According to r2SCAN meta-GGA, the 12 Zn atoms in amorphous 3:2:1 indium-gallium-zinc oxide (defect-free, melt-quenched sample 1) (remark: not checked against measurements; a learned potential made the glass) has an initial-state Zn 1s XPS shift (std. dev. over atoms) of 0.34 eV, a lowest initial-state Zn 1s core-level shift (CLS) with respect to the mean binding energy of -0.61 eV and a maximum initial-state Zn 1s binding-energy shift relative to the mean over these atoms of 0.40 eV.
According to r2SCAN meta-GGA, the 36 Zn atoms in amorphous In-Ga-Zn oxide (In:Ga:Zn = 5:1:6) (defect-free, quenched sample 3) (remark: not checked against measurements; a learned potential made the glass) has an initial-state Zn 1s XPS shift (std. dev. over atoms) of 0.20 eV, a lowest initial-state Zn 1s core-level shift (CLS) with respect to the mean binding energy of -0.37 eV and a maximum initial-state Zn 1s binding-energy shift relative to the mean over these atoms of 0.34 eV.
According to r2SCAN meta-GGA, the 24 Zn atoms in a-InGaZnO4 at a low density of 4.75 g/cm³ (defect-free, melt-quenched sample 3) (remark: not checked against measurements; a learned potential made the glass) has an initial-state Zn 1s XPS shift (std. dev. over atoms) of 0.27 eV, a lowest initial-state Zn 1s core-level shift (CLS) with respect to the mean binding energy of -0.62 eV and a maximum initial-state Zn 1s binding-energy shift relative to the mean over these atoms of 0.63 eV.
At the r2SCAN meta-GGA level, the 12 Zn atoms in amorphous In-Ga-Zn oxide (In:Ga:Zn = 4:1:1) (defect-free, quenched sample 2) (remark: not checked against measurements; a learned potential made the glass) shows an initial-state Zn 1s XPS shift (std. dev. over atoms) of 0.30 eV, a lowest initial-state Zn 1s core-level shift (CLS) with respect to the mean binding energy of -0.41 eV and a maximum initial-state Zn 1s binding-energy shift relative to the mean over these atoms of 0.73 eV.